Simulation summary

crystal & symmetry & case & theory & result \\
\hline
CrTa2Se4 & C2/m & on the lattice of HfTa2Se4 & PBEsol+DMFT & highest long-lived on-site d-electron moment in the paramagnetic (PM) phase 4.170 Bohr magnetons; largest equal-time local magnetic moment of any d shell 4.279 Bohr magnetons \\
Zr2HfS2Se4 & #156 & - & HSE06 & calculated bandgap 1.0 eV \\
Sc6Ni3Zn3BC2 & C2/m & - & PET-OMat-S (machine-learned potential) & atomic volume 16 A^3/atom \\
MgSc2TiO & P4/mmm & - & MACE-MPA-0 (machine-learned potential) & ΔE_f -1.1 eV atom⁻¹ \\
LaCuGe (lanthanum copper germanide) & #187 & +0.75% isotropic strain within the (0001) plane & vdW-DF3-opt1 & atomic volume 22 A^3/atom \\
ZnSiPAs & #9 & - & TASK & m_h* (harmonic average over directions) 0.256 m_e \\
VWB4 & Pmmm & - & PBEsol & Debye temperature derived from elastic moduli 750.1 K \\
C6Al2Cl10N2S4 & #2 & pressure: 1.5 GPa & r²SCAN+D3(BJ) & longest N bond length in the first coordination shell 1.338 Å; volume change -8.478 % \\